DFT results

Crystal & Space group & Functional & ρ_calc [g/cm3] & Mean nearest-neighbor separation [Å] & a-axis length [Å] & Average of the 4 shortest interatomic distances from the Ge site [Å] \\
\hline
Ge2Si & Fm-3m & DFT-PBE & 4.783 & 2.694 & 6.221 & 2.694 \\